Simulation summary

[sX-LDA] SrGa₂Si₂(11-20) slab (P-3m1, No. 164), t_film = 6.3 Å: computed VBM–CBM gap = 0.0 eV
[r2SCAN+SOC] LaRu₂Sb₂ (P4/nmm, No. 129), neutral V_{Ru} (5-fold site), 30-site supercell: density of states N(E) averaged over approximately EF ± 0.4 eV = 0.573 states/eV per atom
[DFT-r2SCAN] MnPt₂Cu₆ (C2/m, No. 12) (remark: not the ground state): magnetic moment = 0.5 μB/atom
[DFT-PBEsol] Ti₆RuCu₅(010) slab (Cmm2, No. 35), t_film = 19.6 Å: surface energy per unit area = 1.9 J m-2
[DFT-HSE06] GdDyV₂O₈ (I-4m2, No. 119): maximum local spin moment = 6.843 μB
[DFT (LDA)] Co2Al3Si (Fd-3m), neutral C interstitial, 24-atom cell, from the pure elements (remark: doubtful: it includes the strain energy of another functional's geometry): defect formation energy = 2.5 eV
[DFT-PBEsol] K₂CrOF₅ (Cmcm, No. 63): Hill-averaged shear modulus GH = 8.34 GPa, E_Hill = 21.77 GPa, maximum local spin moment = 0.836 μB, polycrystalline Poisson's ratio ν (Hill average) = 0.306
[DFT-PBEsol] ZrTiSnS₆, neutral Zr_{Sn} in a sheet, 36-site supercell: thickness d from the bottommost to the topmost atom = 2.907 Å, mean outward relaxation of the nearest neighbours around the defect = -0.022 Å, maximum host-atom displacement Δr_max = 0.083 Å
[MS-PBEl] Hf2WSi2 (P4/mbm), (100) surface, 16.5 Å film: electron work function = 4.0 eV
[DFT-PBEsol] Ca6Mg5Al (Immm): volume = 29 Å^3/atom
[HSE12s] BCo2 (I4/mcm), Na dopant on a Co site, on 1 of 16 sublattice sites (remark: doubtful: the cell isn't fully relaxed): density of states N(E) averaged over approximately EF ± 0.4 eV = 0.172 states/eV per atom, degree of spin polarisation around EF = 9.07 %, total magnetization of the cell = 30.01 μB, maximum local spin moment = 2.619 μB
[HISS] SnGeSeTe (R3m), (010) surface, 4.2 Å film: VBM depth below vacuum = 5.2 eV
[DFT-HSE06] K₂PdNiH₆ (P-3m1, No. 164) (remark: doubtful: it includes the strain energy of another functional's geometry): ΔEf = -0.2 eV per atom
[N12] L12 Fe₃Ge, As_{Ge}, 1 out of 8 (remark: doubtful): total magnetization of the cell = 48.67 μB
[DFT-r2SCAN] CuCdHgAlS₄ (I-4, No. 82): volume = 22 Å^3/atom
[SOGGA] ordered ZrSe₀.₅S₀.₅ (Imma, No. 74): volume = 18 Å^3/atom
[r2SCAN+D4] ordered LuSe₀.₇₅S₀.₂₅ (Pm-3m, No. 221), neutral V_{Lu} (next to 2 S and 4 Se), 32-site supercell: density of states N(E) averaged over approximately EF ± 0.4 eV = 0.402 states/eV per atom
[DFT-PBEsol] YScSb₂ (P-3m1, No. 164), neutral V_{Sc}, 36-site supercell, all Δμ = 0 relative to the elemental phases: defect formation energy = 4.2 eV
[optB88-vdW] LaPtInGa₂(100) slab (P4/nmm, No. 129), t_film = 4.4 Å (remark: doubtful: it includes the strain energy of another functional's geometry): surface energy per unit area = 1.0 J m-2
[TM] TiNbRu₂ (P4/mmm, No. 123), Ta_{Nb}, 1 out of 8 (remark: doubtful: it includes the strain energy of another functional's geometry): substitution energy = -0.2 eV
[HISS] ordered In₀.₅Al₀.₅P₀.₅Sb₀.₅(11-20) slab (P3m1, No. 156), t_film = 10.6 Å: VBM depth below vacuum = 5.3 eV
[DFT-HSE06] ordered Hg₀.₈Zn₀.₂S(100) slab (I-4m2, No. 119), t_film = 8.1 Å: VBM depth below vacuum = 6.1 eV
[DFT-r2SCAN] PtNi₃Al₆(11-20) slab (P3m1, No. 156), t_film = 4.1 Å: average nearest-neighbor distance = 2.427 Å, z_max − z_min of the slab's atomic positions = 2.190 Å, minimum nearest-neighbour distance = 2.376 Å
[DFT-HSE06] BaScP (P4/nmm, No. 129), neutral Sc_{Ba}, 24-site supercell, all Δμ = 0 relative to the elemental phases (remark: doubtful: it includes the strain energy of another functional's geometry): defect formation energy = 1.4 eV